Calculated properties

Task: estimate the PBEsol on HSE06 geometries result for the Li_Al–O_N center in AlN (charge 0, spin 1/2, about Cs symmetry, nucleus: N with 4 Al at 1.88 to 1.89 Å, 2.9 Å from the atom with the most spin).
Answer: a_iso(¹⁴N) 2.08 MHz, nitrogen-14 anisotropic hyperfine parameter (A∥ − a)/2 2.55 MHz, ¹⁴N nuclear quadrupole coupling constant 0.20 MHz and atomic spin population (Voronoi partitioning) 0.048 electrons